Simulation summary

HSE predicts that the CMoTi(11-20) surface (space group R3m, rhombohedral) (4.5 Å film) has a work function of 3.49 eV.
r2SCAN+D3(BJ)-ATM gives a neutral hafnium vacancy (4-fold site) in Hf$_{2}$NbO$_{8}$Sc (space group I-4, tetragonal) (24-atom cell) a calculated widest gap near the Fermi level of 2.106 eV and a calculated gap between filled and empty levels of 0.828 eV.
DFT-LDA gives neutral gallium on the chromium site in CrGaMgS$_{4}$ (space group Imma, orthorhombic) (28-atom cell) a net spin moment of the cell of 9 μB and a largest spin moment on one atom of 2.665 μB.
PET-MAD-S 1.6 (machine-learned potential) predicts that Au$_{9}$Ca$_{3}$Sn$_{2}$ (space group C2/m, monoclinic) (remark: doubtful: it relaxed to a cell whose proportions differ from the given one's by over 8%) has a lowest optical phonon at the zone centre (negative if imaginary) of 20.63 cm⁻¹.
HSE12s gives the Ca$_{3}$Ge$_{2}$Sr(010) surface (space group Pmc2$_{1}$, orthorhombic) (9.0 Å film) an electron affinity of 2.13 eV.
GGA-PBEsol predicts that B2 PdAl (space group Pm-3m) has a density of states within about 0.4 eV of the Fermi level of 0.338 states/eV per atom.
r²SCAN gives the Sc$_{2}$Y$_{3}$(11-20) surface (space group R-3m, rhombohedral) (3.4 Å film) a surface energy of 1.25 J/m².
GGA-PBEsol predicts that the CdSn$_{4}$Te$_{5}$(100) surface (space group I4, tetragonal) (9.8 Å film) has a mean distance to the nearest neighbour of 2.956 Å, a distance between the film's outermost nuclei of 8.871 Å and a shortest distance between two atoms of 2.901 Å.